Simulation summary

[PBEsol on rescaled r²SCAN geometries] additional C atom in a-TiSi, in one cell, at the most stable site, with nearby atoms Si 1.88, Ti 2.10, Ti 2.12, Ti 2.12, Ti 2.15, Ti 2.17 Å away, without zero-point energy (remark: not checked against measurements; a learned potential made the glass): solution energy at the most stable site (per atom, from diamond) = -0.94 eV